## monoclinic SnCuO2 (space group C2/m, No. 12), -1.5% isotropic strain within the (010) plane
HSE12 results
maximum atom-resolved spin moment: 0.740 Bohr magnetons

## monoclinic NiB2O4 (space group C2/c, No. 15), ↑↓↑↓ spin order
PBE0-1/3 results
maximum atom-resolved spin moment: 1.772 Bohr magnetons
magnetic energy difference E − E(FM start): -0.616 meV per Ni atom

## orthorhombic RbB2VO6 (space group Pmn21, No. 31)
PBE+U results
maximum atom-resolved spin moment: 0.000 Bohr magnetons

## orthorhombic CrSCl (space group Pmmn, No. 59), -0.5% isotropic strain within the (001) plane
HSE06 results
maximum atom-resolved spin moment: 2.824 Bohr magnetons

## rhombohedral BiOsCa2O6 (space group R-3, No. 148), -2% isotropic strain within the (0001) plane
PBEsol results
maximum atom-resolved spin moment: 1.924 Bohr magnetons
elastic strain energy: 7.237 meV/atom
average in-plane stress (tensile positive): -5.588 GPa

## cubic MnMg6O8 (space group Fm-3m, No. 225)
PBE0-1/3 results
maximum atom-resolved spin moment: 3.042 Bohr magnetons

## tetragonal AuGdOSe (space group P4/nmm, No. 129)
HSE06 results
maximum atom-resolved spin moment: 6.850 Bohr magnetons

## monoclinic H4FeO2Br2 (space group C2/m, No. 12)
M08-SO results
maximum atom-resolved spin moment: 3.702 Bohr magnetons

## monoclinic Mn2TaS6 (space group C2/m, No. 12), ferromagnetically ordered
HSE06+D3(BJ) results
maximum atom-resolved spin moment: 3.550 Bohr magnetons

## PrNiO2 (space group P4/mmm)
HSEsol results
maximum atom-resolved spin moment: 1.899 Bohr magnetons

## Hf2WTiO8 (space group C222)
HSE06 results
maximum atom-resolved spin moment: 1.424 Bohr magnetons

## cubic CdReSr2O6 (space group Fm-3m, No. 225)
r2SCAN results
remark: doubtful
maximum atom-resolved spin moment: 0.457 Bohr magnetons

## cubic FeLuSr2O6 (space group Fm-3m, No. 225), +2% isotropic strain within the (001) plane
r2SCAN results
remark: not the ground state
maximum atom-resolved spin moment: 2.591 Bohr magnetons
elastic strain energy: 9.710 meV/atom
average in-plane stress (tensile positive): 6.233 GPa

## orthorhombic HoSCl (space group Pmmn, No. 59), +1.5% uniaxial deformation along [001]
EV93 results
maximum atom-resolved spin moment: 3.775 Bohr magnetons

## rhombohedral Pb3MnS2Te2 (space group R-3m, No. 166)
PBEsol results
maximum atom-resolved spin moment: 4.324 Bohr magnetons

## monoclinic MnS6F2 (space group C2/m, No. 12), (010)-layered antiferromagnetic order
rev-vdW-DF2 results
maximum atom-resolved spin moment: 4.458 Bohr magnetons
energy difference ΔE with respect to the ferromagnetically initialised state: -1.18 meV per Mn atom